Calculated properties

At the DFT-r2SCAN level, InScMgS₄ (space group Imma) shows an rms atomic displacement of magnesium per Cartesian direction at 298 K of 0.109 Å, an rms atomic displacement of scandium per Cartesian direction at 298 K of 0.096 Å, an rms atomic displacement of indium per Cartesian direction at 298 K of 0.093 Å and an rms atomic displacement of sulfur per Cartesian direction at 298 K of 0.094 Å.

At the r²SCAN+rVV10 level, Sc2S3-type lutetium(III) selenide shows an rms atomic displacement of lutetium per Cartesian direction at 298 K of 0.089 Å and an rms atomic displacement of selenium per Cartesian direction at 298 K of 0.089 Å.

According to r²SCAN+rVV10, CdSmCsTe₃ (space group Cmcm) has an rms atomic displacement of cesium per Cartesian direction at 298 K of 0.163 Å, an rms atomic displacement of samarium per Cartesian direction at 298 K of 0.118 Å, an rms atomic displacement of cadmium per Cartesian direction at 298 K of 0.135 Å and an rms atomic displacement of tellurium per Cartesian direction at 298 K of 0.120 Å.

According to DFT-r2SCAN, zinc monoarsenide (space group P-1) has an rms atomic displacement of zinc per Cartesian direction at 298 K of 0.136 Å and an rms atomic displacement of arsenic per Cartesian direction at 298 K of 0.111 Å.

At the r²SCAN+U level, Ni₅Mg₃O₈ (space group R-3m) shows an rms atomic displacement of magnesium per Cartesian direction at 298 K of 0.064 Å, an rms atomic displacement of nickel per Cartesian direction at 298 K of 0.059 Å and an rms atomic displacement of oxygen per Cartesian direction at 298 K of 0.065 Å.

At the DFT-r2SCAN level, Pd₃Mg₂O₈ (space group C2/m) shows an rms atomic displacement of magnesium per Cartesian direction at 298 K of 0.080 Å, an rms atomic displacement of palladium per Cartesian direction at 298 K of 0.060 Å and an rms atomic displacement of oxygen per Cartesian direction at 298 K of 0.078 Å.

According to DFT-r2SCAN, tricalcium aluminate (space group I4/mmm) has an rms atomic displacement of calcium per Cartesian direction at 298 K of 0.076 Å, an rms atomic displacement of aluminum per Cartesian direction at 298 K of 0.060 Å and an rms atomic displacement of oxygen per Cartesian direction at 298 K of 0.085 Å.

According to DFT-r2SCAN, xenotime-type lutetium arsenate has an rms atomic displacement of lutetium per Cartesian direction at 298 K of 0.063 Å, an rms atomic displacement of arsenic per Cartesian direction at 298 K of 0.060 Å and an rms atomic displacement of oxygen per Cartesian direction at 298 K of 0.088 Å.